Computed values

GaAl₃Sb₂As₂ (#160) by rSCAN => enthalpy of formation -0.37 eV atom⁻¹
CrWMoO9 (P2/m) by RPBE (remark: doubtful: it includes the strain energy of another functional's geometry) => enthalpy of formation -1.54 eV atom⁻¹
TiAl (P3m1) by WC (remark: doubtful: it includes the strain energy of another functional's geometry) => enthalpy of formation -0.10 eV atom⁻¹; vs expt.: TiAl (δ): formation enthalpy = -73.9 kJ/mol
HfZrB2 (P4/mmm) by PBE => enthalpy of formation -0.40 eV atom⁻¹
WVS₂Se₂ (#187) by PBE+D3(BJ) => enthalpy of formation -0.77 eV atom⁻¹
Hf3ZrO8 (Cmmm) by r2SCAN => enthalpy of formation -3.82 eV atom⁻¹
GeSi₃O₈ (#12) by PBEsol => enthalpy of formation -2.55 eV atom⁻¹
magnesium cobalt silicide MgCo₆Si₆ (#191) by PBEsol => enthalpy of formation -0.56 eV atom⁻¹
ZrNbPd2Si4 (Pm) by PBEsol => enthalpy of formation -0.53 eV atom⁻¹
MoGeHf (#107) by LAK (remark: doubtful: it includes the strain energy of another functional's geometry) => enthalpy of formation -0.25 eV atom⁻¹
Ge2ZrSnO6 (Fm-3m) by MACE-MPA-0 (machine-learned potential) => enthalpy of formation -1.65 eV atom⁻¹
chromium chloride CrCl₃, sheet by LDA => enthalpy of formation -1.34 eV atom⁻¹
zinc-blende SiGe (F-43m) by SCAN (remark: doubtful: it includes the strain energy of another functional's geometry) => enthalpy of formation 0.03 eV atom⁻¹
Ca2TiTaO6 (P4/mmm) by MACE-MPA-0 (machine-learned potential) => enthalpy of formation -3.12 eV atom⁻¹
TiSiO₄ (#82) by PBE => enthalpy of formation -2.92 eV atom⁻¹
titanium tungsten oxide TiWO₅ (#107) by PBE (remark: doubtful: it includes the strain energy of another functional's geometry) => enthalpy of formation -2.47 eV atom⁻¹